DFT results

With GGA-PBEsol, we obtain for Pb2Ti4O9F2 (C2/m) (remark: doubtful) an electron band mass of 1.74 m_0. Calculations on CrBaPO6 (P312, #149) with r²SCAN yield an electron band mass of 2.20 m_0. Calculations on Sr2NF (Fd-3m) with r²SCAN yield an electron band mass of 0.39 m_0. Calculations on CB4Cl6O (R3m, #160) (+3% shear deformation between [0001] and [11-20]) with rVV10 (remark: doubtful: the result may have an error that comes from the set-up or the analysis) yield an electron band mass of 2.68 m_0. With r²SCAN+D3(BJ), we obtain for C6H12N3OP (R3m) (at 8 GPa) an electron band mass of 0.93 m_0. Calculations on SnIn2F6 (Fm-3m, #225) with r²SCAN yield an electron band mass of 0.58 m_0. With r²SCAN+D3(BJ)-ATM, we obtain for C28H12F4N4O2S2 (P-1) (at 2 GPa) (remark: doubtful) an electron band mass of 1.43 m_0. Calculations on PbSbAsO6 (P312) with LDA yield an electron band mass of 0.38 m_0. Calculations on ScGe3S6H3 (R3m, #160) with r²SCAN yield an electron band mass of 0.69 m_0. Calculations on WNbNaO6 (P-42_1m, #113) (+1% (001) biaxial strain) with r²SCAN (remark: doubtful) yield an electron band mass of 0.90 m_0. Calculations on carbon bisulfide (Pnma, #62) with r²SCAN+rVV10 (remark: doubtful) yield an electron band mass of 1.62 m_0. Calculations on RhTeBr (C2/m) with rMS-RPBEl (remark: doubtful) yield an electron band mass of 0.41 m_0. Calculations on half-Heusler TiPtGe (F-43m) (-1.2% biaxial strain in the (110) plane) with TASK (remark: doubtful) yield an electron band mass of 0.58 m_0. With mTASK, we obtain for Sn4Pb4SeTe7 (R3m, #160) (remark: doubtful) an electron band mass of 0.30 m_0. Calculations on CdRb2GeTe4 (I-42m, #121) (at the lattice parameters of Cs2CdGeTe4) with SCAN yield an electron band mass of 0.46 m_0. With r²SCAN+D3(BJ), we obtain for C17H10N5O8Se4 (P-1, #2) (remark: doubtful) an electron band mass of 5.25 m_0.